{"formula": "Al3 Co2", "sg": "I4/mmm, no. 139", "case": "3 GPa", "xc": "LDA", "density of states within about 0.2 eV of the Fermi level [states/eV per atom]": 0.647, "spin polarisation near the Fermi level [%]": -12.05, "largest spin moment on one atom [μB]": 0.253}
{"formula": "ordered Y₃Sc₀.₅Ga₀.₅N₄", "sg": "P2/m, no. 10", "xc": "GW (G0W0@HSE06)", "calculated band gap [eV]": 1.28}
{"formula": "Cl2 F1 La1", "sg": "R3m, no. 160", "case": "8 GPa", "xc": "r²SCAN+D3(BJ)", "hole mass (harmonic mean over directions) [m_e]": 0.873}
{"formula": "ordered In₀.₂₅Ga₀.₃₇₅Al₀.₃₇₅As", "sg": "P3m1, no. 156", "xc": "PET-OMat-S (machine-learned potential)", "shear modulus (Hill average) [GPa]": 33.18, "Young's modulus (Hill average) [GPa]": 83.78, "elastic constant C11 [GPa]": 105.3, "elastic constant C12 [GPa]": 40.32, "elastic constant C13 [GPa]": 28.53, "elastic constant C33 [GPa]": 124.1}
{"formula": "Cd2 Hg1 Sn2 Te5", "sg": "P1̄, no. 2", "case": "44% unlike-species pairs, P1̄ ordering", "xc": "r²SCAN", "energy of formation [eV/atom]": -0.29}
{"formula": "Ru2CoAl", "sg": "P4/mmm", "xc": "GGA-PBEsol", "longitudinal speed of sound in a polycrystal [km/s]": 6.454, "transverse speed of sound in a polycrystal [km/s]": 3.428, "elastic Debye temperature [K]": 490.8}
{"formula": "SnPbAs2", "sg": "R3m", "case": "+3.6% shear strain between [11-20] and [1-100]", "xc": "HSE12", "density of states within about 0.2 eV of the Fermi level [states/eV per atom]": 0.355, "mean Fermi velocity [10⁵ m/s]": 8.736}
{"formula": "Br1 F1 Ge1", "sg": "C2/m, no. 12", "xc": "optB88-vdW", "hole mass (harmonic mean over directions) [m_e]": 0.939}
{"formula": "C₂₀H₁₂Cl₂N₄O₄", "sg": "Cc, no. 9", "xc": "HSE06+D3(BJ)", "remark": "doubtful: the cell isn't fully relaxed", "energy of formation [eV/atom]": -0.14}
{"formula": "Ni2 Pt1 Si4", "sg": "R3̄m, no. 166", "xc": "r²SCAN", "volume [Å³/atom]": 13.6}
{"formula": "ordered Cs₁.₅Na₁.₅P", "sg": "P3m1, no. 156", "xc": "r²SCAN", "energy of formation [eV/atom]": -0.35}
{"formula": "CrRuP", "sg": "Pnma", "case": "+2.4% biaxial strain in the (001) plane", "xc": "r²SCAN", "lattice constant a [Å]": 6.324, "lattice constant b [Å]": 3.864, "lattice constant c [Å]": 6.791, "density [g/cm³]": 7.366, "mean distance to the nearest neighbour [Å]": 2.377, "shortest distance from Cr to its first shell of neighbours [Å]": 2.538}